{"compound": "IrO2/AlGaN2 (0001) interface", "method": "r2SCAN with HSE06 band edges", "remark": "this method failed its lab check", "electron barrier [eV]": 2.08, "hole barrier [eV]": 2.11}
{"compound": "rock salt-structured NaCl (001) covered by Ti (0001)", "method": "r2SCAN+rVV10 with HSE06 band edges", "electron barrier [eV]": 1.54}
{"compound": "CaGeN2 (001) [I-42d] grown on BaO (100) [Fm-3m]", "method": "r2SCAN+rVV10 with HSE06 band edges", "valence offset (film less substrate) [eV]": 0.87, "conduction offset (film less substrate) [eV]": 1.65}
{"compound": "Si3Ge channel with an a-Sc0.8Ta0.2O1.24N0.31 dielectric", "method": "r2SCAN with hybrid band edges", "remark": "a learned potential made the glass; this method failed its lab check", "electron barrier [eV]": 1.305, "hole barrier [eV]": 2.404}
{"compound": "orthorhombic perovskite-structured NaTaO3 (001) covered by Cu (001)", "method": "r2SCAN+rVV10", "spacing [Å]": 1.68}
{"compound": "Nb6C5/O-terminated diamond (100) interface", "method": "r²SCAN", "interface energy [J/m²]": -1.66}
{"compound": "O impurity on the As site at the Au(001)/GaAs(001) interface", "system": "at a coverage of 0.78 × 10¹⁴ atoms cm⁻²", "method": "r²SCAN", "remark": "an idealized interface; this method failed its lab check on Si and Ge", "segregation energy (from the interior of GaAs) [eV]": -1.23, "shift of the electron barrier (doped less clean) [eV]": -0.12}
{"compound": "Hf3Si electrode on a-ZrO2", "method": "r²SCAN", "remark": "a learned potential made the glass; this method failed a lab check: effective work function on HfO₂", "effective work function [eV]": 3.701}